Calculated properties

crystal, symmetry, case, theory, remark, result
Au1 La1, Cmcm, -, PW91, -, N(E) within ~0.2 eV of EF 0.733 states/eV per atom; mean magnitude of the group velocity on the Fermi surface 4.361 10⁵ m/s
Cu2 Ni1 O4, Imma, -, DFT (PBE), -, avg. distance from Cu to its 4 NNs 1.955 Å
zinc blende Si₀.₅Ge₀.₅, -, "(110) face, film thickness: 5.9 Å, termination: H", WC, -, ionisation energy 4.69 eV
Ba1 Fe2 P2, I4/mmm, -, revPBE, doubtful: it includes the strain energy of another functional's geometry, formation enthalpy -0.73 eV per atom